Compound, Space group, Case, Theory, Remark, Result
rutile GeO2, P42/mnm, W on Ge's site, DD-RSH-CAM, -, "no-phonon line energy for electron trapping by the defect in charge state +2 2.86 eV; lattice reorganization energy λ (e⁻ capture, initial q = +2) 0.96 eV; average vibrational quantum for electron capture by a centre of charge +2 89 meV; lower bound on the HR factor for electron capture at charge +2 10.8; classical electron capture barrier ΔEb (initial charge +2) 0.93 eV; emission peak energy for radiative electron capture in charge state +2 1.90 eV"
HfO2/SiO2 on Si0.75Ge0.25(001) pseudomorphically strained to Si, -, Ge atom (bonded to 3 Si at 2.41 to 2.44 Å; 2.0 Å from the defect's centre; 7.5 Å into the Si0.75Ge0.25 from the Si0.75Ge0.25/SiO2 interface at the channel's lower face) at a Si vacancy (charge -2; 7.3 Å into the Si0.75Ge0.25 from the Si0.75Ge0.25/SiO2 interface at the channel's upper face) in a stack, r²SCAN ΔSCF on HSE06 geometries, atoms' shifts narrowly missed their lab check; one small model of the interface; the alloy is an ordered stand-in; an unsure alignment; not converged with the cell's size, Ge 2p core-level shift relative to the same atom in the defect-free structure -1.30 eV